Calculated properties

r²SCAN+rVV10 on rescaled rev-vdW-DF2 geometries predicts that subsurface C_i in Ru(10-10) (areal carbon concentration 1.4 nm⁻², lowest-energy configuration with the atom in the first 2.15 Å below the surface) (remark: the same calculation in rev-vdW-DF2 missed its lab check on pure metals) has a C absorption energy relative to CH4(g) − 2 H2(g) (negative if exothermic) of 2.39 eV and a relative energy (on-surface carbon taken as zero) of 0.80 eV.
BEEF-vdW on rescaled rev-vdW-DF2 geometries predicts that O absorbed interstitially just under the Si-terminated (111) surface of TiSi2 (C54) (axes a < b < c, 1.5 O atoms/nm², most stable site 2.15 to 4.3 Å deep) (remark: the same calculation in rev-vdW-DF2 missed its lab check on pure metals; the clean surface is partly reconstructed) has a reaction energy for H2O(g) → O(absorbed) + H2(g) (negative if exothermic) of 1.02 eV and a relative energy (on-surface oxygen taken as zero) of 2.08 eV.